* rhombohedral Li4Sc4SeTe7 [R3m]: r2SCANh theoretical lowest direct band-gap energy E_dir 1.389 eV
* monoclinic Ca2Fe2N3 [C2/m], -2.4% uniaxial deformation along [010]: r2SCAN unit cell dimension a 9.905 angstrom, lattice parameter b 3.184 angstrom, lattice parameter c 5.614 angstrom, crystal density 4.562 g cm⁻³, average nearest-neighbor distance 2.008 angstrom, minimum first-shell distance around N 1.799 angstrom